Calculated properties

PBEsol gives Fe (Im-3m) (in shear on (110) along [1-11], other stresses relaxed) a lowest phonon frequency at 17.5% shear strain (small-supercell wavevectors, translational modes excluded, negative if imaginary) of 3.86 THz.

r2SCAN predicts that GaAs (gallium arsenide) (F$\bar{4}$3m, #216) (compression ∥ [110], all other σ$_{ij}$ = 0) (remark: past the first instability in r2SCAN) has a min. phonon freq. (16% compressive strain, small-supercell q-points, excl. Γ acoustic modes, imaginary if < 0) of 0.80 THz.